Task: estimate the rigid-ion Morse (force field) result for SnGeSi<sub>6</sub>O<sub>16</sub> (space group #5).
Answer: incompressibility 8 GPa

Task: estimate the PBE+D3(BJ) result for a free-standing 2D crystal of Ga<sub>2</sub>TeSe (space group #186) (3-layer slab).
Answer: cleavage energy E<sub>cl</sub> 0.32 J m-2

Q: What does LDA give for a (110) slab of NiPtCoMn (space group #25) (film thickness 8.5 Å) (remark: doubtful: it includes the strain energy of another functional's geometry)?
A: The surface formation energy is 2.59 J m-2.

When TaNaO3 (Pnma) is measured, the density is 7.127 g/cm³ (single crystal).
Task: estimate the PBEsol result for TaNaO<sub>3</sub> (space group #161).
Answer: calculated density 7.039 g/cm³, mean nearest-neighbour (NN) spacing 2.050 Å, cell length a 5.499 Å, cell parameter along the c axis 13.62 Å and average distance from Ta to its 6 nearest neighbors 1.982 Å